Simulation summary

According to r2SCAN+rVV10, a BaIrP(210) slab (space group P2_13, No. 198) has a work function φ of 3.06 eV. According to r2SCAN+rVV10, an AcS(10-11) slab (space group P6_3/mmc, No. 194) has a work function φ of 3.17 eV. According to r2SCAN, a HfZr2(401) slab (space group Cmcm, No. 63) has a work function φ of 3.46 eV. At the PBE level, a KBaPt2(001) slab (space group Pmmn, No. 59) shows a work function φ of 1.62 eV. According to PBE, a K2Hf3Se6(001) slab (space group C2/m, No. 12) has a work function φ of 1.50 eV. According to r2SCAN, an Ir2Si(012) slab (space group Pnma, No. 62) has a work function φ of 5.07 eV. According to PBE, a CsSc4Ru2Te2(001) slab (space group P4/mmm, No. 123) has a work function φ of 1.44 eV. At the r2SCAN level, the (001) surface of LaRu2Ge2 (space group I4/mmm) shows a work function φ of 2.25 eV. At the PBE level, a Ca3Al2Ge2(010) slab (space group Immm, No. 71) shows a work function φ of 2.24 eV. According to PBE, a BaAu2(20-21) slab (space group P6/mmm, No. 191) has a work function φ of 3.34 eV. According to r2SCAN, a La3Mg3Ni2Al(10-11) slab (space group P-62m, No. 189) (non-spin-polarized) has a work function φ of 3.17 eV. At the r2SCAN level, a Zr3Mo2Al3B(10-10) slab (space group P6_3/mcm, No. 193) shows a work function φ of 4.84 eV. At the r2SCAN level, the (11-20) surface of Pd2Pt3Ga (space group P63/mcm) shows a work function φ of 5.24 eV. At the r2SCAN level, a PrFeSi3(110) slab (space group I4mm, No. 107) shows a work function φ of 4.07 eV. At the r2SCAN+rVV10 level, the (001) surface of HfBeBi (space group P4/nmm) shows a work function φ of 4.16 eV. At the r2SCAN level, a TiP2(011) slab (space group Pnma, No. 62) shows a work function φ of 4.93 eV.